B2 PdHf by r2SCAN meta-GGA → average partial charge on hafnium by Bader partitioning 1.59 e, average partial charge on palladium by Bader partitioning -1.59 e
AuICl2 (space group Pnma) by r2SCAN+rVV10 → average partial charge on gold by Bader partitioning 0.51 e, average partial charge on iodine by Bader partitioning 0.27 e, average partial charge on chlorine by Bader partitioning -0.39 e
triclinic FeAg3F8 (space group P1) by r2SCAN+U → average partial charge on silver by Bader partitioning 1.14 e, average partial charge on iron by Bader partitioning 2.12 e, average partial charge on fluorine by Bader partitioning -0.69 e
cubic TcK2Br6 (space group Fm-3m) by r2SCAN+rVV10 → average partial charge on potassium by Bader partitioning 0.88 e, average partial charge on technetium by Bader partitioning 1.42 e, average partial charge on bromine by Bader partitioning -0.53 e
orthorhombic Au14CuSi (space group Amm2) by r2SCAN meta-GGA → average partial charge on copper by Bader partitioning 0.43 e, average partial charge on gold by Bader partitioning -0.10 e, average partial charge on silicon by Bader partitioning 1.01 e
orthorhombic Sr2CsBr5 (space group Immm) by r2SCAN+rVV10 → average partial charge on cesium by Bader partitioning 0.86 e, average partial charge on strontium by Bader partitioning 1.59 e, average partial charge on bromine by Bader partitioning -0.81 e
Ti12Al3Ge (space group Pmmm) by r2SCAN meta-GGA → average partial charge on titanium by Bader partitioning 0.53 e, average partial charge on aluminum by Bader partitioning -1.51 e, average partial charge on germanium by Bader partitioning -1.90 e
rhombohedral Cu2Rh2Fe (space group R-3m) by r2SCAN meta-GGA → average partial charge on iron by Bader partitioning 0.66 e, average partial charge on rhodium by Bader partitioning -0.41 e, average partial charge on copper by Bader partitioning 0.07 e
CaHfCu10 (space group Pmmm) by r2SCAN meta-GGA → average partial charge on calcium by Bader partitioning 1.38 e, average partial charge on hafnium by Bader partitioning 1.72 e, average partial charge on copper by Bader partitioning -0.31 e
rhombohedral LaK2CsBr6 (space group R3) by r2SCAN+rVV10 → average partial charge on cesium by Bader partitioning 0.86 e, average partial charge on potassium by Bader partitioning 0.85 e, average partial charge on lanthanum by Bader partitioning 2.03 e, average partial charge on bromine by Bader partitioning -0.76 e
monoclinic WPb2O5 (space group C2/m) by r2SCAN meta-GGA → average partial charge on lead by Bader partitioning 1.43 e, average partial charge on tungsten by Bader partitioning 2.90 e, average partial charge on oxygen by Bader partitioning -1.15 e
triclinic C8H14O12Zn (space group P-1) by r2SCAN+rVV10 → average partial charge on zinc by Bader partitioning 1.44 e, average partial charge on hydrogen by Bader partitioning 0.49 e, average partial charge on carbon by Bader partitioning 0.83 e, average partial charge on oxygen by Bader partitioning -1.25 e